Q: What does scalar-relativistic PBE0 give for an isolated neutral Mn–Br atom pair (most stable electronic state found, E = 0 for the dissociated atoms) (remark: not checked against measurements)?
A: The interaction potential at an internuclear distance of 0.6 Å is 807.0 eV, the interaction potential at an internuclear distance of 0.7 Å is 483.2 eV, the interaction potential at an internuclear distance of 0.8 Å is 293.6 eV, the interaction potential at an internuclear distance of 0.9 Å is 179.9 eV, the interaction potential at an internuclear distance of 1 Å is 111.8 eV and the interaction potential at an internuclear distance of 1.1 Å is 71.26 eV.

Task: estimate the scalar-relativistic ωB97M-V result for an isolated neutral Cr–Cu atom pair (lowest-energy electronic solution found, classical scattering integral over the repulsive part of the pair potential, energy as ECM) (remark: not checked against measurements).
Answer: cross section for momentum transfer at an energy of 100 eV 3.25 Å², cross section for momentum transfer at an energy of 300 eV 1.97 Å², cross section for momentum transfer at an energy of 1000 eV 1.05 Å² and cross section for momentum transfer at an energy of 3000 eV 0.552 Å²

Task: estimate the HSE06 result for Cl interstitial in amorphous In-Ga-Zn-O (In:Ga:Zn = 5:1:3) (electron chemical potential at the CBM, ½Cl2 as the reservoir) (remark: a learned potential made the glass; not checked against measurements).
Answer: σ(E_f) over sites, q = -1 0.41 eV

Task: estimate the HSE06 on r2SCAN geometries result for an O atom (bonded to 1 Ga and 2 Zn; to 1 Ga and 3 Zn without the defect; 3.24 Å from the defect) at interstitial H (charge -1; as H on metal; nearest metals Zn at 1.6 Å, In at 2.1 Å, Zn at 2.5 Å, Ga at 2.5 Å and Zn at 3.2 Å) in a-InGaZnO (In:Ga:Zn = 2:1:2) (remark: such values missed their lab check; a learned potential made the glass; usually not the lowest form at this charge; includes a lasting rearrangement of the glass).
Answer: NQCC C_Q for ¹⁷O 4.26 MHz